DFT results

At the DFT-PBE level, schafarzikite-type NiSb2O4 (remark: not the ground state) shows a calculated width of the largest electronic gap close to EF of 0.579 eV and a calculated electronic gap between occupied and empty levels of 0.579 eV.